Q: What does DFT (r2SCAN) give for ordered Ga0.5Al0.5Sb in R3m, rhombohedral (+2.4% biaxial strain in (0001), no Poisson relaxation)?
A: The calculated electronic band gap is 0.19 eV.